Simulation summary

Q: What does HISS give for N on O's site next to Ta on Hf's site in monoclinic HfO2 (P21/c) (on the O site with 3 Hf neighbours at a mean 2.08 Å, net spin 1 μB at charge +3 and 0 μB at charge +2, in a metastable form at charge +2) (remark: one charge is never the lowest (negative U); the pair isn't bound at some charges; such values missed their lab check)?
A: The emission linewidth at 0 K for electron capture by the +3 charge state is 0.56 eV.

Task: estimate the r²SCAN+rVV10 result for the reaction O-GaEt2* + O3 → O-GaEt(OOOEt)* (oxidant's insertion; following O-H* + GaEt3 → O-GaEt2* + C2H6; the grafted Ga is bonded to one O and one OH of the surface) on alpha-cristobalite SiO2 (101) surface, single silanol coverage 4.9 /nm² (1.63 nm² supercell) (remark: not checked against measurements; a barrierless path may exist; a higher saddle may lie on the way; one determinant describes ozone poorly; the saddle covers only a later part of the step; the saddle covers only part of the step).
Answer: ΔE‡_rev 2.13 eV